Simulation summary

[r2SCAN+rVV10] tetragonal Ti-Ta-Nb compound TiTa₄Nb₄ (I4/mmm), (301) face: work function φ = 4.76 eV
[r2SCAN+rVV10] cubic LiCaSb (lithium calcium antimonide) (F4̄3m), (110) face: γ_surf = 0.48 J/m2
[HISS] Cu2CdSiTeS3 (Cm): HISS-predicted energy gap = 2.17 eV, calculated difference between the lowest direct and fundamental band gaps (E_dir − Eg) in HISS = 0.09 eV
[r2SCAN meta-GGA] monoclinic Ag-Au compound AgAu₅ (Cm): mass density = 17.25 g cm⁻³, energy relative to the most stable decomposition products = 15 meV/atom, crystal binding energy relative to isolated atoms = 3.36 eV atom⁻¹, N(EF) = 0.28 per eV per atom
[r2SCAN meta-GGA] monoclinic Ca₅Si₂ (calcium silicide) (C2/c), spin-paired calculation: E_f = -0.42 eV atom⁻¹
[r2SCAN meta-GGA] B2 MgO: E_f = -2.16 eV atom⁻¹; vs expt.: MgO (Fm-3m): formation enthalpy -601.6 kJ/mol, or -3.118 eV/atom
[r2SCAN+rVV10] rock-salt RbBr: E_f = -1.98 eV atom⁻¹; vs expt.: formation enthalpy -394.59 kJ/mol (298 K)
[r2SCAN meta-GGA] tetragonal CoLaSbO (P4/nmm): maximum atomic magnetic moment μ_max = 1.31 μB, volume magnetization μ0M = 0.00 T, magnitude of the spin polarisation P at the Fermi energy = 0.00 %, magnetic energy difference ΔE = E_other − EFM (lowest-energy other order) = -27 meV per magnetic atom
[r2SCAN+rVV10] orthorhombic Y-Cu-Sn compound Y₃Cu₄Sn₄ (Immm): magnetic moment = 0.00 Bohr magnetons per atom
[r2SCAN+rVV10] orthorhombic Zn₂BeO₃ (zinc beryllium oxide) (Imm2): calculated Eg (direct) = 2.29 eV
[r2SCAN meta-GGA] InTi4N3 (P63/mmc), (10-12) surface: γ_surf = 1.94 J/m2
[r2SCAN meta-GGA] La2Ni4GeSb3 (P-4m2): mass density = 8.13 g cm⁻³, energy relative to the most stable decomposition products = 13 meV/atom, crystal binding energy relative to isolated atoms = 4.55 eV atom⁻¹, N(EF) = 0.49 per eV per atom
[r2SCAN meta-GGA] tetragonal Ta-Mo compound Ta₅Mo₄ (I4/mmm): mass density = 14.13 g cm⁻³, energy relative to the most stable decomposition products = 21 meV/atom, crystal binding energy relative to isolated atoms = 7.09 eV atom⁻¹, N(EF) = 0.64 per eV per atom
[r2SCAN meta-GGA] tetragonal Fe₆AlGe (iron aluminum germanide) (P4/mmm): minimum anti-site pair energy = -0.01 eV
[HSE06+D3] tetragonal Al₂GeS (I4̄2d): E_f = -0.45 eV atom⁻¹
[HSE06 hybrid DFT] monoclinic Ca₃Al₂As₄ (calcium aluminum arsenide) (C2/c), carriers: holes: smallest HSE06 direct gap between the top two valence bands near the band edge = 0.40 eV